Relaxed structures from a DFT study of the gas-phase ligand exchange MoF5 + Al(N(CH3)2)3 → Mo(N(CH3)2)F4 + Al(N(CH3)2)2F

They can include metastable forms and fragments. Learned potentials proposed many of the starting structures.

A free molecule (2 C, 4 F, 6 H, 1 Mo and 1 N atoms, doublet), relaxed in ωB97X-D3(BJ):
14
pbc="F F F"
Mo 1.623 0.078 0.317
C -0.831 0.569 -1.229
H -1.586 1.307 -0.914
H -1.336 -0.23 -1.796
H -0.089 1.057 -1.868
N -0.198 -0.009 -0.038
C -1.174 -0.664 0.838
H -0.685 -1.091 1.719
H -1.683 -1.465 0.277
H -1.928 0.073 1.158
F 2.457 -1.399 -0.392
F 1.447 -0.846 1.953
F 1.993 1.612 1.258
F 1.989 1.009 -1.283

The products' complex (1 Al, 6 C, 5 F, 18 H, 1 Mo and 3 N atoms, doublet), relaxed in ωB97X-D3(BJ):
34
pbc="F F F"
Mo 1.114 -1.579 -0.258
F 1.552 -2.057 -1.989
F 0.078 2.021 1.143
F -0.461 -2.695 -0.33
F 1.807 -2.8 0.935
F 0.298 -0.735 1.521
Al -0.716 0.571 0.89
C -3.105 -0.823 1.475
H -2.43 -1.663 1.246
H -3.967 -0.886 0.78
H -3.498 -0.986 2.498
N -2.412 0.446 1.366
C -3.243 1.583 1.708
H -4.121 1.67 1.036
H -3.631 1.51 2.743
H -2.669 2.52 1.634
C 2.994 0.32 1.04
H 2.826 1.403 0.915
H 4.064 0.15 1.242
H 2.411 -0.026 1.9
N 2.613 -0.397 -0.177
C 3.535 -0.1 -1.27
H 3.217 -0.591 -2.196
H 4.544 -0.457 -1.004
H 3.593 0.99 -1.432
C -1.39 -0.507 -1.659
H -2.046 0.347 -1.893
H -1.058 -0.976 -2.599
H -1.956 -1.244 -1.085
N -0.219 -0.02 -0.886
C 0.448 1.043 -1.671
H 1.214 1.542 -1.07
H -0.293 1.801 -1.971
H 0.904 0.625 -2.583

An intermediate (1 Al, 6 C, 5 F, 18 H, 1 Mo and 3 N atoms, doublet), relaxed in ωB97X-D3(BJ):
34
pbc="F F F"
Mo 0.5 -2.554 1.214
F 1.655 -0.852 0.824
F -0.838 -3.768 1.339
F 0.012 -1.81 2.862
F 2.125 -3.009 1.909
F 1.023 -3.269 -0.44
Al 0.532 0.274 0
C 1.499 -0.453 -2.592
H 0.859 -0.584 -3.489
H 2.514 -0.196 -2.953
H 1.579 -1.43 -2.09
N 0.988 0.563 -1.693
C 1.043 1.889 -2.277
H 2.068 2.144 -2.61
H 0.738 2.652 -1.546
H 0.381 1.982 -3.162
C -1.904 -0.783 1.06
H -2.559 -1.639 1.291
H -1.548 -0.333 1.991
H -2.486 -0.029 0.508
N -0.76 -1.22 0.218
C -1.291 -1.748 -1.063
H -0.478 -2.061 -1.723
H -1.863 -0.953 -1.566
H -1.955 -2.607 -0.879
C 0.538 1.711 2.469
H -0.304 1.573 3.18
H 1.29 0.942 2.7
H 0.99 2.698 2.691
N 0.107 1.619 1.089
C -0.899 2.604 0.756
H -1.796 2.519 1.405
H -0.521 3.64 0.864
H -1.238 2.488 -0.287
